| Compound | Space group | System | Theory | Remark | Result |
|---|---|---|---|---|---|
| rhombohedral Zn3Ga2Se6 | R3 | +2% uniaxial strain along [0001] | PET-OMAD-S (machine-learned potential) | - | strain energy 2.686 meV per atom; applied uniaxial stress (σ > 0 for tension) 1.813 GPa |
| B2 AuMg | Pm-3m | +2.25% biaxial strain in the (001) plane, other dimensions held | MACE-MPA-0 (machine-learned potential) | - | strain energy 8.312 meV per atom; average of the two in-plane principal stresses (tension taken as positive) 3.099 GPa |
| trigonal SrNiTeO6 | P312 | +1.2% biaxial strain in the (0001) plane | SevenNet-0+D3(BJ) (machine-learned potential) | - | strain energy 2.239 meV per atom; average of the two in-plane principal stresses (tension taken as positive) 2.248 GPa |
| orthorhombic CaO3 | Aea2 | +1% biaxial strain in the (001) plane | r2SCAN meta-GGA | - | strain energy 0.992 meV per atom; average of the two in-plane principal stresses (tension taken as positive) 1.332 GPa |
| M-type LuTaO4 | C2/c | -0.8% biaxial strain in the (001) plane | r2SCAN+SOC | - | strain energy 1.280 meV per atom; average of the two in-plane principal stresses (tension taken as positive) -2.200 GPa |
| chalcopyrite beryllium silicon nitride | I-42d | +2% biaxial strain in the (110) plane, other dimensions held | PET-MAD-S 1.6 (machine-learned potential) | - | strain energy 12.34 meV per atom; average of the two in-plane principal stresses (tension taken as positive) 11.23 GPa |
| β-Al2TiO5 | Cmcm | +1% uniaxial strain along [001] | r2SCAN meta-GGA | - | strain energy 0.711 meV per atom; applied uniaxial stress (σ > 0 for tension) 2.213 GPa |
| bixbyite In2O3 | Ia-3 | +3% biaxial strain in the (111) plane, other dimensions held | DFT (PBEsol) | doubtful: two programs disagree under PBEsol | strain energy 24.18 meV per atom |
| trigonal Al2BAs3 | P3m1 | +0.5% uniaxial strain along [0001] | r2SCAN meta-GGA | - | strain energy 0.291 meV per atom; applied uniaxial stress (σ > 0 for tension) 0.929 GPa |
| rhombohedral Cs4ZnP2 | R-3m | -0.8% biaxial strain in the (0001) plane | SevenNet-l3i5+D3(BJ) (machine-learned potential) | - | strain energy 0.427 meV per atom; average of the two in-plane principal stresses (tension taken as positive) -0.201 GPa |
| ringwoodite (magnesium orthosilicate) | - | -3.6% biaxial strain in the (001) plane, other dimensions held | optB88-vdW | - | strain energy 36.06 meV per atom; average of the two in-plane principal stresses (tension taken as positive) -18.47 GPa |
| triclinic MgBiSbF12 | P1 | -1.5% biaxial strain in the (001) plane | rVV10 | - | strain energy 1.125 meV per atom; average of the two in-plane principal stresses (tension taken as positive) -0.890 GPa |